At the DFT-HSE06 level, Cu interstitial inside the layer of free-standing monolayer 1T-PtSe2 (remark: the same atoms are lower as another defect; such sites, shapes and spins missed their lab check) shows a M_tot (spin only, q = +1) of 2 Bohr magnetons, a nearest-neighbor distance of the Cu atom (to Se) in the +1 charge state of 2.34 Å, a perpendicular height of the Cu atom above the sheet's outermost atomic plane for q = +1 of 0.45 Å, a Bader net charge on copper in charge state +1 of 0.40 e, a M_tot (spin only, q = 0) of 1 Bohr magnetons and a nearest-neighbor distance of the Cu atom (to Se) in the 0 charge state of 2.32 Å.